Relaxed structures from a DFT study of Gd in place of Zr at the 180° domain wall on (100) in polar orthorhombic (Pca21) ZrO2

They can include metastable forms and reference structures, such as a clean host or a free molecule. Learned potentials proposed many of the starting structures, and made any amorphous part.

The defect with the wall at one place (GdO128Zr63, charge -1), relaxed in r2SCAN+rVV10:
192
Lattice="5.0826 5.0604 0 -5.0826 5.0604 0 0.0006 -0.3005 42.2086" pbc="T T T"
O -1.275 3.909 0.144
O 3.808 3.909 0.144
O -3.854 6.156 0.508
O 1.229 6.156 0.508
Zr -0.188 2.445 1.164
Zr -0.188 7.506 1.164
Zr -2.688 4.801 1.47
Zr 2.394 4.801 1.47
O -1.033 5.903 2.137
O 4.05 5.903 2.137
O 1.119 3.432 2.508
O 1.119 8.492 2.508
O -1.432 3.457 2.767
O -1.432 8.518 2.767
O -3.505 5.833 3.218
O 1.578 5.833 3.218
Zr -0.176 4.806 3.801
Zr -0.176 9.866 3.801
Zr 2.376 2.418 4.107
Zr 2.376 7.478 4.107
O -0.919 1.407 4.708
O -0.919 6.468 4.708
O 1.113 3.782 5.157
O 1.113 8.843 5.157
O -1.427 3.787 5.392
O 3.656 3.787 5.392
O -3.442 6.463 5.873
O 1.641 6.463 5.873
Zr -0.17 2.414 6.439
Zr -0.17 7.475 6.439
Zr -2.707 4.78 6.75
Zr 2.375 4.78 6.75
O -0.89 5.781 7.316
O 4.192 5.781 7.316
O 1.121 3.402 7.8
O 1.121 8.462 7.8
O -1.422 3.402 8.024
O -1.422 8.462 8.024
O -3.435 5.775 8.509
O 1.648 5.775 8.509
Zr -0.161 4.76 9.076
Zr -0.161 9.82 9.076
Zr 2.377 2.399 9.388
Zr 2.377 7.459 9.388
O -0.9 1.376 9.952
O -0.901 6.436 9.952
O 1.118 3.756 10.432
O 1.118 8.816 10.432
O -1.419 3.748 10.67
O 3.663 3.748 10.669
O -3.451 6.428 11.116
O 1.631 6.427 11.116
Zr -0.161 2.367 11.72
Zr -0.161 7.428 11.72
Zr -2.712 4.758 12.025
Zr 2.37 4.757 12.025
O -0.955 5.78 12.615
O 4.128 5.78 12.615
O 1.123 3.387 13.053
O 1.124 8.448 13.052
O -1.413 3.37 13.319
O -1.413 8.43 13.318
O -3.568 5.825 13.685
O 1.515 5.825 13.685
Zr -0.129 4.718 14.364
Zr -0.129 9.778 14.363
Zr 2.376 2.351 14.657
Zr 2.376 7.411 14.657
O -1.309 6.049 15.327
O 3.774 6.048 15.327
O -3.812 3.787 15.676
O 1.271 3.787 15.679
O -1.253 3.573 15.943
O -1.253 8.633 15.942
O 1.318 1.304 16.273
O 1.319 6.364 16.273
Zr -2.358 5.007 16.993
Zr 2.725 5.007 16.993
Zr 0.153 2.64 17.288
Zr 0.153 7.699 17.286
O -1.503 1.544 17.914
O -1.504 6.604 17.915
O -3.65 3.993 18.299
O 1.433 3.994 18.305
O -1.102 3.972 18.566
O 3.98 3.972 18.562
O 0.973 1.578 18.988
O 0.971 6.638 18.99
Zr -2.351 2.607 19.623
Zr 2.733 2.607 19.624
Zr -4.903 4.995 19.93
Zr 0.18 4.994 19.934
O -1.62 5.988 20.487
O 3.459 5.984 20.484
O -3.645 3.609 20.942
O 1.438 3.606 20.958
O -1.097 3.607 21.185
O -1.098 8.663 21.177
O 0.909 0.932 21.657
O 0.913 5.984 21.663
Zr -2.365 4.957 22.258
Zr 2.725 4.957 22.257
Zr 0.174 2.603 22.582
Zr 0.171 7.655 22.578
O -1.646 1.597 23.088
O -1.651 6.651 23.101
O -3.657 3.965 23.574
O 1.436 3.973 23.617
O -1.115 3.965 23.816
O 3.976 3.973 23.788
O 0.894 1.583 24.309
O 0.869 6.652 24.329
Zr -2.375 2.602 24.886
Zr 2.733 2.591 24.895
Zr 0.182 4.92 25.24
Zr -4.936 4.971 25.206
O 3.424 5.994 25.735
O -1.62 5.984 25.79
O -3.62 3.639 26.187
O 1.413 3.46 26.263
O -1.169 8.707 26.373
O -1.11 3.576 26.469
O 0.934 5.785 26.94
O 0.804 0.831 27.018
Zr -2.412 4.913 27.547
Zr 2.7 4.917 27.529
Gd 0.143 7.606 27.828
Zr 0.15 2.565 27.867
O -1.732 1.595 28.386
O -1.864 6.615 28.442
O 1.415 3.919 28.922
O -3.618 4.018 29.023
O -1.105 3.944 29.116
O 3.907 3.977 29.181
O 0.751 1.608 29.703
O 0.911 6.576 29.746
Zr -2.377 2.558 30.181
Zr 2.667 2.552 30.18
Zr -4.93 4.902 30.511
Zr 0.16 4.905 30.509
O -1.684 5.907 31.074
O 3.395 5.922 31.102
O -3.66 3.517 31.613
O 1.419 3.538 31.592
O -1.12 3.527 31.787
O -1.121 8.589 31.793
O 0.874 0.835 32.315
O 0.843 5.871 32.352
Zr -2.38 4.896 32.815
Zr 2.698 4.903 32.819
Zr 0.161 2.537 33.141
Zr 0.163 7.598 33.142
O -1.663 1.528 33.728
O -1.673 6.589 33.722
O -3.651 3.899 34.231
O 1.43 3.889 34.227
O -1.115 3.902 34.428
O 3.966 3.901 34.431
O 0.873 1.526 34.942
O 0.878 6.591 34.95
Zr -2.372 2.52 35.461
Zr 2.709 2.516 35.457
Zr -4.907 4.877 35.775
Zr 0.177 4.879 35.773
O -1.645 5.889 36.368
O 3.437 5.891 36.371
O -3.647 3.509 36.856
O 1.435 3.509 36.852
O -1.106 3.507 37.077
O -1.107 8.567 37.078
O 0.916 0.82 37.545
O 0.913 5.878 37.548
Zr -2.369 4.88 38.101
Zr 2.713 4.879 38.101
Zr 0.185 2.494 38.41
Zr 0.185 7.554 38.411
O -1.572 1.461 39.031
O -1.573 6.522 39.031
O -3.64 3.837 39.474
O 1.442 3.836 39.473
O -1.11 3.868 39.727
O 3.973 3.867 39.728
O 1.034 1.399 40.117
O 1.035 6.46 40.118
Zr -2.383 2.492 40.741
Zr 2.699 2.492 40.741
Zr -4.887 4.848 41.047
Zr 0.196 4.848 41.047
O -1.228 1.134 41.745
O -1.227 6.194 41.744
O 1.281 3.387 42.094
O 1.281 8.447 42.094

The defect with the wall at one place (GdO128Zr63, charge -1), relaxed in r2SCAN+rVV10:
192
Lattice="5.0826 5.0604 0 -5.0826 5.0604 0 0.0006 -0.3005 42.2086" pbc="T T T"
O -1.288 3.888 0.112
O 3.795 3.889 0.111
O -3.855 6.161 0.437
O 1.229 6.162 0.436
Zr -0.179 2.457 1.165
Zr -0.179 7.518 1.164
Zr -2.69 4.826 1.457
Zr 2.393 4.827 1.457
O -1.028 5.917 2.08
O 4.051 5.92 2.083
O 1.115 3.47 2.472
O 1.116 8.529 2.47
O -1.432 3.493 2.733
O -1.432 8.553 2.729
O -3.504 5.887 3.155
O 1.578 5.885 3.158
Zr -0.184 4.857 3.796
Zr 4.901 4.854 3.794
Zr 2.37 2.472 4.101
Zr 2.373 7.529 4.104
O -0.909 6.542 4.646
O -0.904 1.478 4.654
O 1.113 3.859 5.123
O 1.115 8.918 5.119
O 3.649 3.86 5.346
O -1.433 3.849 5.351
O -3.442 6.54 5.824
O 1.65 6.54 5.831
Zr -0.166 2.504 6.431
Zr -0.168 7.565 6.429
Zr -2.698 4.87 6.747
Zr 2.379 4.863 6.75
O -0.855 5.844 7.226
O 4.196 5.867 7.263
O 1.12 3.498 7.776
O 1.122 8.56 7.77
O -1.419 3.507 7.982
O -1.423 8.545 7.961
O -3.404 5.895 8.462
O 1.676 5.88 8.49
Zr -0.162 4.874 9.06
Zr 4.929 4.871 9.058
Zr 2.376 2.525 9.389
Zr 2.416 7.579 9.39
O -0.917 6.541 9.828
O -0.755 1.574 9.869
O -3.907 3.943 10.387
O 1.104 3.91 10.451
O 3.617 3.986 10.548
O -1.416 3.886 10.649
O 1.862 6.581 11.128
O -3.354 6.622 11.185
Zr -0.152 2.533 11.703
Gd -0.144 7.575 11.742
Zr -2.7 4.885 12.042
Zr 2.411 4.88 12.023
O -0.803 0.798 12.552
O -0.931 5.751 12.627
O 1.108 3.544 13.103
O 1.168 8.676 13.198
O -1.415 3.428 13.304
O 3.618 3.606 13.38
O 1.625 5.949 13.784
O -3.42 5.961 13.84
Zr -0.184 4.888 14.329
Zr 4.934 4.939 14.363
Zr 2.375 2.573 14.685
Zr 2.35 7.621 14.676
O -0.859 6.628 15.233
O -0.884 1.559 15.253
O -3.978 3.943 15.788
O 1.112 3.934 15.759
O -1.439 3.945 15.943
O 3.654 3.938 15.986
O 1.661 1.573 16.494
O 1.664 6.626 16.481
Zr -0.176 2.571 16.983
Zr -0.173 7.624 16.987
Zr -2.722 4.923 17.315
Zr 2.368 4.923 17.314
O -0.882 0.879 17.891
O -0.885 5.931 17.884
O 1.096 3.567 18.396
O 1.097 8.624 18.404
O -1.441 3.561 18.588
O 3.642 3.564 18.602
O -3.421 5.932 19.12
O 1.659 5.935 19.117
Zr -0.181 4.948 19.624
Zr 4.902 4.948 19.628
Zr -2.726 2.585 19.948
Zr 2.357 2.585 19.949
O -0.89 1.587 20.525
O -0.889 6.647 20.523
O -3.984 3.962 21.028
O 1.098 3.962 21.025
O -1.444 3.966 21.228
O 3.639 3.965 21.234
O 1.643 1.598 21.741
O 1.643 6.658 21.74
Zr -0.181 2.602 22.266
Zr -0.18 7.662 22.267
Zr -2.729 4.958 22.582
Zr 2.354 4.958 22.582
O -0.917 0.924 23.169
O -0.917 5.983 23.168
O 1.092 3.606 23.651
O 1.092 8.666 23.652
O -1.444 3.607 23.88
O 3.638 3.608 23.881
O -3.469 5.987 24.343
O 1.613 5.987 24.343
Zr -0.186 4.994 24.91
Zr 4.897 4.994 24.91
Zr -2.739 2.606 25.218
Zr 2.344 2.606 25.218
O -0.979 1.578 25.838
O -0.979 6.639 25.838
O -3.987 3.972 26.268
O 1.096 3.972 26.268
O -1.44 3.992 26.53
O 3.643 3.992 26.531
O 1.494 1.542 26.912
O 1.494 6.602 26.912
Zr -0.159 2.639 27.556
Zr -0.159 7.7 27.556
Zr -2.733 5.007 27.848
Zr 2.35 5.008 27.848
O -1.328 1.304 28.554
O -1.328 6.365 28.554
O 1.244 3.573 28.889
O 1.244 8.634 28.889
O -1.281 3.785 29.157
O 3.802 3.785 29.157
O -3.783 6.05 29.498
O 1.299 6.05 29.498
Zr -2.386 2.351 30.186
Zr -2.386 7.411 30.186
Zr 0.122 4.719 30.477
Zr 0.122 9.78 30.477
O -1.521 5.827 31.145
O 3.561 5.827 31.145
O 1.403 3.37 31.511
O 1.403 8.43 31.511
O -1.134 3.392 31.785
O -1.134 8.452 31.785
O 0.952 0.724 32.207
O 0.952 5.785 32.207
Zr -2.381 4.758 32.819
Zr 2.702 4.758 32.819
Zr 0.151 2.364 33.121
Zr 0.152 7.424 33.121
O -1.632 6.42 33.72
O 3.451 6.42 33.72
O -3.676 3.747 34.157
O 1.406 3.747 34.157
O -1.131 3.749 34.41
O 3.951 3.749 34.41
O 0.905 1.367 34.865
O 0.905 6.427 34.865
Zr -2.39 2.4 35.46
Zr -2.39 7.46 35.46
Zr -4.931 4.761 35.763
Zr 0.151 4.761 35.763
O -1.636 5.791 36.338
O 3.446 5.791 36.338
O -3.672 3.408 36.8
O 1.411 3.408 36.8
O -1.134 3.414 37.053
O -1.134 8.475 37.053
O 0.912 0.741 37.483
O 0.912 5.801 37.483
Zr -2.388 4.796 38.102
Zr 2.695 4.796 38.102
Zr 0.163 2.402 38.404
Zr 0.163 7.462 38.404
O -1.586 1.376 38.997
O -1.586 6.436 38.996
O -3.671 3.769 39.426
O 1.411 3.769 39.426
O -1.134 3.789 39.699
O 3.949 3.789 39.699
O 1.028 1.331 40.056
O 1.028 6.391 40.056
Zr -2.415 2.44 40.746
Zr 2.667 2.441 40.745
Zr -4.92 4.81 41.036
Zr 0.163 4.81 41.036
O -1.229 1.114 41.705
O -1.23 6.175 41.705
O 1.271 3.376 42.054
O 1.271 8.437 42.053

The defect with the wall at one place (GdO128Zr63, charge -1), relaxed in r2SCAN+rVV10:
192
Lattice="5.0826 5.0604 0 -5.0826 5.0604 0 0.0006 -0.3005 42.2086" pbc="T T T"
O -1.273 3.908 0.133
O 3.809 3.908 0.133
O -3.852 6.157 0.492
O 1.231 6.157 0.492
Zr -0.188 2.444 1.162
Zr -0.188 7.504 1.162
Zr -2.69 4.8 1.468
Zr 2.393 4.8 1.468
O -1.033 5.9 2.12
O 4.05 5.9 2.12
O 1.118 3.429 2.497
O 1.118 8.489 2.497
O -1.434 3.457 2.756
O -1.434 8.517 2.756
O -3.507 5.832 3.202
O 1.576 5.832 3.202
Zr -0.178 4.803 3.8
Zr -0.178 9.863 3.8
Zr 2.374 2.415 4.106
Zr 2.375 7.475 4.106
O -0.92 1.406 4.692
O -0.92 6.467 4.692
O 1.111 3.781 5.145
O 1.112 8.842 5.145
O -1.429 3.783 5.381
O 3.653 3.783 5.381
O -3.444 6.46 5.857
O 1.638 6.46 5.857
Zr -0.172 2.412 6.437
Zr -0.172 7.473 6.437
Zr -2.709 4.778 6.748
Zr 2.373 4.777 6.748
O -0.892 5.777 7.3
O 4.19 5.778 7.3
O 1.119 3.397 7.789
O 1.12 8.458 7.788
O -1.425 3.401 8.012
O -1.425 8.461 8.012
O -3.437 5.773 8.493
O 1.645 5.773 8.493
Zr -0.163 4.756 9.075
Zr -0.162 9.816 9.074
Zr 2.376 2.396 9.387
Zr 2.376 7.455 9.387
O -0.901 1.374 9.936
O -0.903 6.434 9.936
O 1.116 3.755 10.422
O 1.116 8.815 10.42
O -1.421 3.743 10.659
O 3.661 3.744 10.657
O -3.454 6.424 11.101
O 1.629 6.422 11.1
Zr -0.163 2.364 11.719
Zr -0.163 7.424 11.717
Zr -2.713 4.756 12.024
Zr 2.368 4.754 12.025
O -0.955 5.775 12.6
O 4.125 5.777 12.598
O 1.121 3.383 13.046
O 1.122 8.443 13.038
O -1.415 3.368 13.309
O -1.416 8.426 13.304
O -3.571 5.824 13.669
O 1.51 5.823 13.671
Zr -0.131 4.713 14.365
Zr -0.129 9.77 14.359
Zr 2.372 2.348 14.658
Zr 2.375 7.406 14.655
O -1.312 6.044 15.314
O 3.769 6.038 15.31
O -3.814 3.784 15.656
O 1.269 3.788 15.675
O -1.254 3.568 15.938
O -1.257 8.624 15.927
O 1.313 1.306 16.26
O 1.321 6.362 16.261
Zr -2.365 5.003 16.992
Zr 2.729 5.002 16.989
Zr 0.156 2.642 17.296
Zr 0.151 7.688 17.285
O -1.495 1.538 17.904
O -1.509 6.596 17.914
O -3.662 3.991 18.264
O 1.431 4.002 18.309
O 3.979 3.98 18.533
O -1.114 3.971 18.565
O 0.987 1.573 18.981
O 0.959 6.639 18.993
Zr -2.368 2.623 19.616
Zr 2.747 2.615 19.624
Zr -4.934 5.022 19.919
Zr 0.185 4.964 19.956
O 3.479 6.058 20.502
O -1.568 6.046 20.557
O -3.623 3.68 20.89
O 1.406 3.501 20.965
O -1.169 8.756 21.109
O -1.11 3.626 21.21
O 0.977 5.848 21.632
O 0.838 0.883 21.726
Zr -2.411 4.948 22.278
Zr 2.708 4.955 22.259
Gd 0.139 7.635 22.546
Zr 0.148 2.599 22.587
O -1.713 1.622 23.127
O -1.848 6.638 23.186
O 1.413 3.95 23.636
O -3.621 4.045 23.742
O -1.106 3.974 23.851
O 3.907 4.007 23.911
O 0.761 1.636 24.426
O 0.917 6.601 24.464
Zr -2.377 2.59 24.909
Zr 2.667 2.584 24.908
Zr -4.931 4.936 25.237
Zr 0.157 4.939 25.237
O -1.683 5.941 25.806
O 3.397 5.955 25.831
O -3.663 3.551 26.338
O 1.415 3.573 26.318
O -1.123 3.559 26.514
O -1.123 8.621 26.518
O 0.869 0.867 27.046
O 0.841 5.907 27.081
Zr -2.382 4.928 27.543
Zr 2.697 4.935 27.545
Zr 0.157 2.571 27.869
Zr 0.159 7.633 27.869
O -1.683 6.628 28.444
O -1.674 1.567 28.45
O -3.654 3.932 28.963
O 1.427 3.922 28.958
O -1.116 3.938 29.147
O 3.965 3.938 29.15
O 0.857 1.564 29.68
O 0.861 6.628 29.688
Zr 2.705 2.549 30.18
Zr -2.376 2.552 30.183
Zr -4.915 4.909 30.505
Zr 0.169 4.911 30.504
O -1.676 5.903 31.076
O 3.406 5.904 31.078
O -3.653 3.534 31.592
O 1.429 3.534 31.589
O -1.111 3.527 31.781
O -1.111 8.587 31.781
O 0.873 0.834 32.309
O 0.87 5.892 32.311
Zr -2.374 4.896 32.817
Zr 2.708 4.896 32.817
Zr 0.171 2.539 33.14
Zr 0.171 7.599 33.14
O -1.659 1.529 33.71
O -1.66 6.59 33.71
O -3.646 3.897 34.218
O 1.436 3.896 34.218
O -1.109 3.9 34.42
O 3.973 3.9 34.42
O 0.885 1.526 34.929
O 0.885 6.587 34.929
Zr -2.366 2.518 35.458
Zr 2.716 2.517 35.458
Zr -4.901 4.879 35.773
Zr 0.182 4.879 35.773
O -1.639 5.89 36.355
O 3.444 5.89 36.355
O -3.643 3.507 36.842
O 1.44 3.507 36.842
O -1.101 3.509 37.067
O -1.101 8.569 37.067
O 0.922 0.82 37.531
O 0.922 5.881 37.531
Zr -2.365 4.878 38.1
Zr 2.717 4.878 38.1
Zr 0.188 2.492 38.409
Zr 0.188 7.552 38.409
O -1.569 1.462 39.015
O -1.569 6.522 39.015
O -3.638 3.837 39.462
O 1.445 3.837 39.462
O -1.107 3.866 39.717
O 3.976 3.866 39.717
O 1.04 1.397 40.101
O 1.039 6.457 40.101
Zr -2.382 2.493 40.739
Zr 2.701 2.493 40.739
Zr -4.885 4.848 41.045
Zr 0.198 4.848 41.045
O -1.224 1.134 41.727
O -1.224 6.195 41.727
O 1.283 3.385 42.082
O 1.283 8.446 42.082

The defect with the wall at one place (GdO128Zr63, charge -1), relaxed in r2SCAN+rVV10:
192
Lattice="5.0826 5.0604 0 -5.0826 5.0604 0 0.0006 -0.3005 42.2086" pbc="T T T"
O -1.279 3.901 0.134
O 3.804 3.901 0.134
O -3.856 6.166 0.478
O 1.227 6.166 0.478
Zr -0.174 2.466 1.166
Zr -0.174 7.527 1.167
Zr -2.681 4.833 1.46
Zr 2.401 4.833 1.46
O -1.031 5.935 2.119
O 4.051 5.935 2.119
O 1.119 3.483 2.495
O 1.119 8.543 2.495
O -1.427 3.502 2.757
O -1.427 8.562 2.757
O -3.502 5.895 3.192
O 1.58 5.895 3.192
Zr -0.18 4.871 3.797
Zr 4.903 4.871 3.797
Zr 2.372 2.482 4.104
Zr 2.373 7.542 4.104
O -0.912 1.487 4.687
O -0.912 6.547 4.687
O 1.115 3.867 5.144
O 1.115 8.927 5.143
O -1.432 3.871 5.375
O 3.651 3.871 5.374
O -3.443 6.553 5.858
O 1.639 6.553 5.858
Zr -0.17 2.517 6.433
Zr -0.17 7.578 6.433
Zr -2.706 4.874 6.747
Zr 2.376 4.874 6.747
O -0.888 5.883 7.29
O 4.194 5.884 7.29
O 1.114 3.514 7.791
O 1.114 8.575 7.791
O -1.426 3.517 8.003
O -1.426 8.577 8.002
O -3.422 5.893 8.498
O 1.66 5.893 8.498
Zr -0.169 4.896 9.067
Zr 4.914 4.896 9.067
Zr 2.373 2.529 9.386
Zr 2.373 7.589 9.386
O -0.878 1.536 9.917
O -0.88 6.596 9.917
O -3.966 3.914 10.423
O 1.116 3.914 10.425
O -1.427 3.907 10.636
O 3.656 3.908 10.634
O -3.429 6.601 11.127
O 1.654 6.6 11.125
Zr -0.164 2.555 11.707
Zr -0.163 7.616 11.706
Zr -2.708 4.913 12.022
Zr 2.374 4.91 12.02
O -0.897 0.87 12.555
O -0.894 5.929 12.556
O 1.113 3.55 13.056
O 1.114 8.612 13.05
O -1.423 3.565 13.283
O 3.657 3.56 13.28
O -3.449 5.944 13.732
O 1.633 5.942 13.729
Zr -0.163 4.944 14.348
Zr 4.916 4.943 14.348
Zr 2.365 2.555 14.661
Zr 2.368 7.614 14.657
O -0.945 1.542 15.219
O -0.955 6.594 15.22
O -3.961 3.931 15.662
O 1.119 3.931 15.677
O -1.417 3.945 15.937
O 3.663 3.946 15.922
O 1.514 1.492 16.315
O 1.521 6.551 16.298
Zr -0.135 2.606 16.994
Zr -0.132 7.664 16.982
Zr -2.706 4.964 17.296
Zr 2.371 4.963 17.296
O -1.284 1.253 17.942
O -1.292 6.323 17.948
O 1.268 3.51 18.306
O 1.257 8.581 18.27
O 3.826 3.753 18.54
O -1.266 3.741 18.575
O -3.709 5.982 18.933
O 1.336 5.985 18.893
Zr -2.371 2.31 19.624
Zr -2.322 7.368 19.628
Zr 0.173 4.627 19.947
Zr 0.132 9.761 19.907
O -1.42 5.836 20.624
O 3.635 5.859 20.568
O 1.387 3.182 20.933
O 1.454 8.428 20.873
O -1.177 8.494 21.124
O -1.113 3.37 21.234
O 1.075 5.604 21.549
O -4.175 5.666 21.705
Zr -2.406 4.68 22.283
Zr 2.73 4.697 22.268
Gd 0.131 7.322 22.528
Zr 0.15 2.298 22.573
O -1.823 6.347 23.221
O 3.403 6.398 23.157
O 1.415 3.679 23.602
O -3.623 3.767 23.726
O -1.097 3.701 23.865
O 3.918 3.733 23.917
O 0.785 1.371 24.415
O 0.946 6.327 24.441
Zr -2.376 2.35 24.914
Zr -2.416 7.401 24.909
Zr 0.152 4.692 25.233
Zr 0.152 9.746 25.232
O -1.664 5.715 25.818
O 3.417 5.725 25.836
O 1.416 3.353 26.309
O 1.422 8.389 26.334
O -1.126 3.336 26.523
O -1.126 8.397 26.526
O -4.207 5.715 27.041
O 0.848 5.697 27.074
Zr -2.379 4.724 27.547
Zr 2.7 4.731 27.545
Zr 0.159 2.357 27.869
Zr 0.16 7.42 27.871
O -1.682 6.426 28.453
O 3.408 6.427 28.456
O -3.66 3.739 28.961
O 1.422 3.729 28.953
O -1.117 3.746 29.15
O 3.964 3.747 29.153
O 0.861 1.378 29.681
O 0.865 6.442 29.689
Zr -2.381 2.38 30.186
Zr -2.383 7.438 30.182
Zr -4.921 4.731 30.506
Zr 0.162 4.733 30.504
O -1.673 5.74 31.079
O 3.41 5.742 31.081
O 1.427 3.378 31.589
O 1.428 8.438 31.593
O -1.117 3.371 31.785
O -1.117 8.431 31.785
O 0.867 0.685 32.308
O 0.864 5.743 32.311
Zr -2.375 4.759 32.82
Zr 2.706 4.759 32.819
Zr 0.168 2.395 33.141
Zr 0.168 7.455 33.142
O -1.669 6.459 33.714
O 3.415 6.459 33.714
O -3.656 3.774 34.218
O 1.427 3.773 34.217
O -1.114 3.777 34.421
O 3.968 3.777 34.421
O 0.882 1.409 34.931
O 0.882 6.47 34.931
Zr -2.377 2.414 35.459
Zr -2.377 7.474 35.459
Zr -4.911 4.77 35.775
Zr 0.171 4.77 35.775
O -1.642 5.795 36.358
O 3.441 5.795 36.358
O -3.65 3.418 36.843
O 1.433 3.418 36.842
O -1.114 3.42 37.07
O -1.114 8.48 37.07
O 0.911 0.739 37.532
O 0.91 5.799 37.532
Zr -2.371 4.807 38.102
Zr 2.711 4.807 38.102
Zr 0.181 2.419 38.41
Zr 0.181 7.479 38.41
O -1.58 1.393 39.026
O -1.58 6.454 39.026
O -3.654 3.787 39.459
O 1.429 3.786 39.459
O -1.117 3.806 39.719
O 3.965 3.806 39.719
O 1.03 1.356 40.101
O 1.03 6.416 40.101
Zr -2.399 2.454 40.746
Zr 2.684 2.454 40.746
Zr -4.908 4.821 41.04
Zr 0.175 4.821 41.04
O -1.228 1.12 41.741
O -1.228 6.181 41.741
O 1.28 3.387 42.08
O 1.28 8.447 42.08

The defect with the wall at one place (GdO128Zr63, charge -1), relaxed in r2SCAN+rVV10:
192
Lattice="5.0826 5.0604 0 -5.0826 5.0604 0 0.0006 -0.3005 42.2086" pbc="T T T"
O -1.281 3.902 0.134
O 3.802 3.902 0.134
O -3.856 6.157 0.486
O 1.227 6.157 0.486
Zr -0.186 2.449 1.164
Zr -0.186 7.509 1.164
Zr -2.688 4.809 1.467
Zr 2.395 4.809 1.466
O -1.029 5.905 2.121
O 4.054 5.905 2.121
O 1.122 3.439 2.496
O 1.122 8.5 2.496
O -1.428 3.466 2.756
O -1.429 8.526 2.755
O -3.499 5.845 3.201
O 1.584 5.845 3.201
Zr -0.171 4.814 3.8
Zr -0.171 9.875 3.8
Zr 2.385 2.427 4.107
Zr 2.385 7.487 4.107
O -0.903 1.426 4.69
O -0.903 6.486 4.69
O 1.125 3.799 5.146
O 1.125 8.86 5.146
O -1.417 3.802 5.377
O 3.666 3.803 5.377
O -3.423 6.481 5.863
O 1.66 6.481 5.863
Zr -0.155 2.436 6.437
Zr -0.155 7.496 6.437
Zr -2.688 4.797 6.751
Zr 2.394 4.797 6.751
O -0.861 5.793 7.294
O 4.221 5.793 7.294
O 1.139 3.42 7.794
O 1.139 8.48 7.794
O -1.404 3.422 8.004
O -1.405 8.482 8.003
O -3.396 5.793 8.508
O 1.687 5.793 8.507
Zr -0.139 4.784 9.072
Zr -0.139 9.844 9.071
Zr 2.407 2.423 9.392
Zr 2.407 7.484 9.392
O -0.843 1.425 9.918
O -0.844 6.485 9.918
O 1.148 3.795 10.431
O 1.148 8.855 10.431
O -1.392 3.788 10.636
O 3.691 3.789 10.634
O -3.38 6.478 11.14
O 1.702 6.477 11.138
Zr -0.128 2.418 11.71
Zr -0.128 7.479 11.709
Zr -2.667 4.781 12.03
Zr 2.415 4.78 12.029
O -0.835 5.777 12.553
O 4.247 5.777 12.552
O 1.161 3.398 13.061
O 1.162 8.459 13.06
O -1.379 3.411 13.276
O -1.381 8.467 13.272
O -3.382 5.777 13.763
O 1.699 5.777 13.759
Zr -0.112 4.764 14.35
Zr -0.114 9.824 14.35
Zr 2.425 2.399 14.665
Zr 2.428 7.463 14.668
O -0.842 1.389 15.202
O -0.853 6.441 15.204
O -3.906 3.777 15.684
O 1.171 3.769 15.686
O -1.364 3.758 15.935
O 3.721 3.759 15.912
O -3.396 6.444 16.38
O 1.676 6.434 16.355
Zr -0.103 2.396 17.009
Zr -0.104 7.455 16.992
Zr -2.646 4.775 17.313
Zr 2.424 4.763 17.286
O -0.897 5.824 17.904
O 4.176 5.813 17.881
O 1.181 3.412 18.306
O 1.185 8.461 18.292
O -1.341 3.43 18.603
O -1.36 8.448 18.564
O 1.61 5.828 18.906
O -3.507 5.831 18.951
Zr -0.103 9.814 19.646
Zr -0.054 4.805 19.689
Zr 2.409 2.36 19.923
Zr 2.459 7.42 19.917
O -1.105 1.154 20.638
O -1.223 6.143 20.677
O 1.194 3.672 20.927
O -3.801 3.76 20.888
O 3.723 3.706 21.133
O -1.28 3.636 21.247
O 1.388 6.212 21.365
O 1.365 1.265 21.565
Zr -2.459 4.917 22.325
Zr 2.609 4.934 22.309
Zr 0.039 2.502 22.488
Gd 0.035 7.551 22.478
O -1.61 1.473 23.21
O -1.668 6.435 23.36
O 1.348 3.853 23.545
O -3.681 3.955 23.682
O -1.144 3.842 23.893
O 3.854 3.91 23.93
O 0.822 1.506 24.322
O 0.999 6.449 24.322
Zr -2.419 2.52 24.912
Zr 2.616 2.51 24.9
Zr -4.981 4.886 25.209
Zr 0.082 4.906 25.204
O -1.676 5.919 25.87
O 3.417 5.928 25.853
O 1.346 3.547 26.265
O 1.357 8.571 26.295
O -1.184 3.519 26.532
O -1.186 8.577 26.531
O 0.86 0.847 27.004
O 0.839 5.901 27.021
Zr -2.431 4.884 27.549
Zr 2.646 4.892 27.534
Zr 0.103 2.52 27.851
Zr 0.102 7.583 27.857
O -1.702 1.507 28.456
O -1.703 6.564 28.465
O -3.712 3.877 28.943
O 1.372 3.87 28.929
O -1.169 3.886 29.155
O 3.911 3.89 29.155
O 0.827 1.507 29.66
O 0.833 6.567 29.666
Zr -2.423 2.504 30.18
Zr 2.658 2.506 30.177
Zr -4.963 4.867 30.498
Zr 0.12 4.869 30.497
O -1.708 5.87 31.08
O 3.374 5.871 31.08
O -3.698 3.499 31.58
O 1.383 3.502 31.576
O -1.156 3.49 31.784
O -1.156 8.551 31.784
O 0.838 0.803 32.298
O 0.836 5.862 32.3
Zr -2.413 4.864 32.816
Zr 2.668 4.864 32.816
Zr 0.132 2.504 33.136
Zr 0.132 7.564 33.137
O -1.692 1.493 33.71
O -1.693 6.554 33.711
O -3.684 3.864 34.212
O 1.398 3.863 34.211
O -1.145 3.868 34.421
O 3.937 3.868 34.422
O 0.854 1.494 34.923
O 0.855 6.554 34.924
Zr -2.4 2.489 35.457
Zr 2.682 2.489 35.457
Zr -4.933 4.85 35.772
Zr 0.149 4.85 35.772
O -1.665 5.867 36.355
O 3.418 5.867 36.355
O -3.671 3.485 36.839
O 1.411 3.486 36.838
O -1.131 3.486 37.069
O -1.131 8.546 37.069
O 0.897 0.8 37.528
O 0.896 5.861 37.528
Zr -2.39 4.86 38.101
Zr 2.693 4.86 38.101
Zr 0.166 2.473 38.409
Zr 0.166 7.533 38.409
O -1.588 1.441 39.018
O -1.588 6.501 39.018
O -3.659 3.82 39.46
O 1.424 3.82 39.459
O -1.126 3.848 39.719
O 3.956 3.848 39.719
O 1.023 1.383 40.098
O 1.023 6.443 40.098
Zr -2.399 2.477 40.742
Zr 2.683 2.477 40.742
Zr -4.902 4.837 41.045
Zr 0.181 4.838 41.045
O -1.233 1.128 41.733
O -1.233 6.189 41.733
O 1.275 3.384 42.081
O 1.275 8.445 42.081
